Computed values

formula & space group & theory & result \\
\hline
Tl2NpO2F4 & C2/m & r2SCAN+U & average Bader charge of Tl 0.90 e; average Bader charge of Np 2.99 e; average Bader charge of O -0.91 e; average Bader charge of F -0.74 e \\
Sc3Pd2Ga7 & Cmmm & r2SCAN & distance between nearest gallium atoms 2.41 Å; nearest-neighbour bond length d(Pd–Ga) 2.41 Å; nearest-neighbour bond length d(Sc–Ga) 2.84 Å \\
Na$_{14}$Cd$_{2}$O$_{9}$ & P-3, trigonal & r2SCAN & nearest-neighbour bond length d(Cd–O) 2.20 Å; nearest-neighbour bond length d(Na–O) 2.27 Å \\
Ti2CrCo & P4/mmm & r2SCAN & partial DOS of Ti 3d states at E$_{F}$ per eV and Ti atom 0.69; partial DOS of Cr 3d states at E$_{F}$ per eV and Cr atom 1.11; partial DOS of Co 3d states at E$_{F}$ per eV and Co atom 0.38 \\
La$_{2}$MgRh$_{3}$Si$_{4}$ & P-4m2, tetragonal & r2SCAN & L* value 74; a* (CIELAB colour) 3; CIELAB b* 7; C* 8 \\
pyrite-type RhSe$_{2}$ & - & r2SCAN & reflectivity at 450 nm 48 %; reflectivity at 550 nm 46 %; reflectivity at 633 nm 34 %; reflectivity at 650 nm 31 % \\
AgMg$_{2}$NpO$_{6}$ & R3, rhombohedral & r2SCAN & calculated band gap 0.62 eV \\
Nb$_{10}$Si$_{6}$B & P-31m, trigonal & r2SCAN & shear modulus 131 GPa; elastic modulus (E) 325 GPa; Poisson's ratio σ 0.24; D$_{calc}$ 7.01 g/cc; B 208 GPa; universal elastic anisotropy (A$_{U}$) 0.12 \\
Cs$_{4}$AgSb$_{2}$Cl$_{12}$ & R-3m, rhombohedral & r2SCAN+rVV10 & L* value 37; a* (CIELAB colour) -2; CIELAB b* -9; C* 9 \\
BaCoV$_{2}$O$_{8}$ & P-3, trigonal & HSE06 & calculated E$_{g}$^dir 2.78 eV \\
PaPdP$_{2}$ & I4/mmm, tetragonal & r2SCAN & E$_{F}$-referenced center of mass of the occupied P 3p partial DOS -3.57 eV \\
Ho6FeSb2 & P-62m & r2SCAN+rVV10 & formation energy -0.65 eV per atom \\